DFT results

With LAK, we obtain for F-substituted O site in an a-SiO₂ stack with Mo(110) electrodes on both sides and 1.8 more O per square nanometre (4.6 Å from the electrode's outer plane at interface 1, in the amorphous SiO2, at a site bonded to 2 Si, 8.9×10¹³ per cm²) (remark: one site in one model; includes another atom's leaving its site; includes a wider rearrangement of the stack; not checked against measurements) a formation energy with E_F at the electrode Fermi level, relative to F₂ and O₂ molecules of 1.23 eV.

With HSE06 on r2SCAN geometries, we obtain for a Zn atom (bonded to 4 O; 3.70 Å from the defect) at interstitial H (charge +1; as a hydroxyl; nearest metals Zn at 2.4 Å, Ga at 2.6 Å, Ga at 2.6 Å, In at 3.1 Å and Zn at 3.2 Å) in low-density amorphous InGaZnO₄ (5.53 g/cm³) (remark: such values missed their lab check; a learned potential made the glass) a C_Q(⁶⁷Zn) of -22.2 MHz.

With r2SCAN+rVV10, we obtain for one Ni atom on free-standing monolayer h-BN with a single N vacancy (where it lands from above) a Bader effective charge of Ni, positive for electron loss of -0.58 e, a local magnetic moment on the Ni atom from Hirshfeld partitioning of 0.59 Bohr magnetons, a total magnetization of 1 Bohr magnetons and a closest Ni–B distance of 1.88 angstrom.

Calculations on a Ti atom (bonded to 1 F at 1.98 Å and 5 N at 2.03 to 2.22 Å; bonded to the added F; in the electrode's outer plane against the amorphous HfO2) at interstitial F (1.8 Å into the amorphous HfO2 from the electrode's outer plane) in a stack of amorphous layers of HfO₂ and SiO₂ between TiN(001) contacts with 1.7 × 10¹⁴ cm⁻² of additional oxygen with PBEsol ΔSCF on r2SCAN geometries (remark: atoms' shifts narrowly missed their lab check; one small model of the interface; includes a wider rearrangement of the stack) yield a ΔBE (Ti 2p, same atom, with defect minus without) of 0.19 eV, a Ti 2p initial-state shift referenced to the same atom without the defect of 0.14 eV and a final-state component of the Ti 2p CLS vs. the same atom in the defect-free cell of 0.05 eV.